First-principles data

| compound | space group | system | method | volume [Å³/atom] |
|---|---|---|---|---|
| PdCoNi intermetallic | #187 | - | GGA-PBE | 12.7 |
| barium bismuth oxide Ba2Bi2O5 | #14 | (001)-plane biaxial strain: +2.4% | r²SCAN | 19.3 |
| barium zirconium lead oxide Ba2ZrPbO6 | #225 | (001)-plane biaxial strain: -1% | GGA-PBEsol | 15.0 |
| ordered ZnS0.6Se0.4 | #119 | - | Stillinger-Weber (force field) | 21.0 |